{"compound": "La₂PN", "space_group": "P2/c", "method": "r²SCAN shifted to the HSE06 gap", "index of refraction at 589 nm for light polarized perpendicular to the ab-plane": 3.12, "RI at 589 nm (along b)": 3.48, "refractive index along the a axis at 589 nm": 3.70}
{"compound": "SrTh(BO₃)₂", "space_group": "R-3", "method": "r²SCAN shifted to the HSE06 gap", "n⊥c (λ = 589 nm)": 1.76, "RI at 589 nm (along c)": 1.70}
{"compound": "GaTe", "space_group": "C2/m", "method": "r²SCAN+rVV10 shifted to the HSE06 gap", "n(589 nm) at 46° from c": 3.17, "RI at 589 nm (along b)": 3.34, "refractive index at 589 nm for light polarized at 21° to a": 3.40}
{"compound": "Cu(HSO₄)₂", "space_group": "P2₁/c", "method": "r²SCAN shifted to the HSE06 gap", "n(589 nm) at 12° from c": 1.57, "RI at 589 nm (along b)": 1.61, "refractive index at 589 nm for light polarized at 13° to a": 1.62}
{"compound": "ScGeMoO₆", "space_group": "P4₂nm", "method": "r²SCAN+U shifted to the HSE06 gap", "n⊥c (λ = 589 nm)": 2.46, "RI at 589 nm (along c)": 2.54}
{"compound": "KNaGe2Cl6", "space_group": "C2/c", "method": "r²SCAN+rVV10 shifted to the HSE06 gap", "n(589 nm) at 26° from c": 1.80, "RI at 589 nm (along b)": 1.80, "refractive index at 589 nm for light polarized at 55° to a": 1.83}
{"compound": "C₈H₆Br₂O", "space_group": "P2₁2₁2₁", "method": "r²SCAN+rVV10 shifted to the HSE06 gap", "refractive index along the a axis at 589 nm": 1.72, "RI at 589 nm (along b)": 1.89, "RI at 589 nm (along c)": 2.07}
{"compound": "Sr₂La₂CuMnO₈", "space_group": "C2/m", "method": "r²SCAN+U shifted to the HSE06 gap", "n(589 nm) nearly ⊥ bc": 2.28, "n(589 nm) at 4° from c": 2.82, "RI at 589 nm (along b)": 3.34}
{"compound": "CsH₂PO₃", "space_group": "P2₁/c", "method": "r²SCAN shifted to the HSE06 gap", "RI at 589 nm (along b)": 1.53, "refractive index at 589 nm for light polarized at 15° to a": 1.55, "n(589 nm) at 30° from c": 1.57}
{"compound": "BaSrBi₂O₆", "space_group": "P2₁", "method": "r²SCAN shifted to the HSE06 gap", "refractive index at 589 nm for light polarized at 17° to a": 4.08, "n(589 nm) at 16° from c": 4.55, "RI at 589 nm (along b)": 4.76}
{"compound": "InPuO₄(OH)₂", "space_group": "P-1", "method": "r²SCAN shifted to the HSE06 gap", "index of refraction at 57° to the b-axis for a wavelength of 589 nm": 1.91, "refractive index at 589 nm for light polarized at 22° to a": 2.30, "n(589 nm) at 55° from c": 2.34}
{"compound": "RbVP₂O₇", "space_group": "P2₁/c", "method": "r²SCAN+U shifted to the HSE06 gap", "refractive index at 589 nm for light polarized at 11° to a": 1.64, "RI at 589 nm (along b)": 1.68, "n(589 nm) at 27° from c": 1.69}
{"compound": "Sr₃Si₈P₁₄", "space_group": "P2₁/c", "method": "r²SCAN shifted to the HSE06 gap", "RI at 589 nm (along c)": 3.38, "RI at 589 nm (along b)": 3.51, "refractive index along the a axis at 589 nm": 3.57}
{"compound": "Sr2DyRuO6", "space_group": "P21/c", "method": "r²SCAN shifted to the HSE06 gap", "refractive index at 589 nm for light polarized at 12° to a": 2.33, "RI at 589 nm (along b)": 2.34, "n(589 nm) at 23° from c": 2.38}
{"compound": "Ag₄SF", "space_group": "P-1", "method": "r²SCAN shifted to the HSE06 gap", "index of refraction at 53° to the b-axis for a wavelength of 589 nm": 2.13, "n(589 nm) at 22° from c": 3.81, "refractive index at 589 nm for light polarized at 30° to a": 4.12}
{"compound": "AuF₂", "space_group": "Cmce", "method": "r²SCAN+rVV10 shifted to the HSE06 gap", "refractive index along the a axis at 589 nm": 3.49, "RI at 589 nm (along b)": 1.79, "RI at 589 nm (along c)": 3.12}
{"compound": "Sr6CuRu2O12", "space_group": "C2/m", "method": "r²SCAN shifted to the HSE06 gap", "index of refraction at 589 nm for light polarized perpendicular to the ab-plane": 2.27, "RI at 589 nm (along b)": 2.49, "refractive index along the a axis at 589 nm": 2.50}
{"compound": "HgIn₂Te₂Se₂", "space_group": "P1", "method": "r²SCAN+rVV10 shifted to the HSE06 gap", "refractive index at 589 nm for light polarized at 40° to a": 3.31, "index of refraction at 43° to the b-axis for a wavelength of 589 nm": 3.35, "n(589 nm) at 17° from c": 3.59}
{"compound": "C₁₂H₂₂Cl₂MgN₁₀O₆", "space_group": "P-1", "method": "r²SCAN+rVV10 shifted to the HSE06 gap", "refractive index at 589 nm for light polarized at 29° to a": 1.50, "n(589 nm) at 15° from c": 1.80, "index of refraction at 52° to the b-axis for a wavelength of 589 nm": 1.93}
{"compound": "Ba₂Ca(PO₄)₂", "space_group": "C2/m", "method": "r²SCAN shifted to the HSE06 gap", "n(589 nm) at 10° from c": 1.62, "RI at 589 nm (along b)": 1.62, "refractive index at 589 nm for light polarized at 25° to a": 1.63}
{"compound": "CaAl₂SiO₆", "space_group": "P1", "method": "r²SCAN shifted to the HSE06 gap", "n(589 nm) at 23° from c": 1.69, "index of refraction at 3° to the b-axis for a wavelength of 589 nm": 1.70, "refractive index at 589 nm for light polarized at 39° to a": 1.72}
{"compound": "K5CuO2Se", "space_group": "P4/mmm", "method": "r²SCAN+rVV10 shifted to the HSE06 gap", "n⊥c (λ = 589 nm)": 1.80, "RI at 589 nm (along c)": 1.83}
{"compound": "Ba₂(Se₂O₅)(SeO₃)", "space_group": "P-1", "method": "r²SCAN shifted to the HSE06 gap", "index of refraction at 26° to the b-axis for a wavelength of 589 nm": 1.74, "refractive index at 589 nm for light polarized at 21° to a": 1.78, "n(589 nm) at 38° from c": 1.86}
{"compound": "TiF₄", "space_group": "C2/c", "method": "r²SCAN+rVV10 shifted to the HSE06 gap", "n(589 nm) at 43° from c": 1.60, "RI at 589 nm (along b)": 1.62, "refractive index at 589 nm for light polarized at 43° to a": 1.68}
{"compound": "SrEr₂Se₄", "space_group": "Pnma", "method": "r²SCAN+rVV10 shifted to the HSE06 gap", "refractive index along the a axis at 589 nm": 2.63, "RI at 589 nm (along b)": 2.70, "RI at 589 nm (along c)": 2.69}
{"compound": "PbGe4O9", "space_group": "P321", "method": "r²SCAN shifted to the HSE06 gap with spin–orbit coupling", "n⊥c (λ = 589 nm)": 1.95, "RI at 589 nm (along c)": 1.90, "experiment": "PbGe4O9 (otjisumeite): refractive index 1.943 (single crystal, at 589 nm, greatest principal value)"}
{"compound": "CsUTeO₆", "space_group": "Imma", "method": "r²SCAN shifted to the HSE06 gap", "refractive index along the a axis at 589 nm": 1.85, "RI at 589 nm (along b)": 1.89, "RI at 589 nm (along c)": 1.86}
{"compound": "NaSrNb₂O₆F", "space_group": "I-4m2", "method": "r²SCAN shifted to the HSE06 gap", "n⊥c (λ = 589 nm)": 1.95, "RI at 589 nm (along c)": 1.91}
{"compound": "CsGaGeO₄", "space_group": "P6₃", "method": "r²SCAN shifted to the HSE06 gap", "n⊥c (λ = 589 nm)": 1.69, "RI at 589 nm (along c)": 1.67}
{"compound": "Ba₂Sr₃Sb₄", "space_group": "P2₁/c", "method": "r²SCAN+rVV10 shifted to the HSE06 gap", "refractive index at 589 nm for light polarized at 52° to a": 3.74, "RI at 589 nm (along b)": 3.99, "n(589 nm) at 29° from c": 4.08}
{"compound": "CrF₆", "space_group": "R-3", "method": "r²SCAN+rVV10 shifted to the HSE06 gap", "n⊥c (λ = 589 nm)": 2.24, "RI at 589 nm (along c)": 2.25}
{"compound": "ferrocolumbite (FeNb₂O₆)", "method": "r²SCAN+U shifted to the HSE06 gap", "refractive index along the a axis at 589 nm": 2.53, "RI at 589 nm (along b)": 2.35, "RI at 589 nm (along c)": 2.49}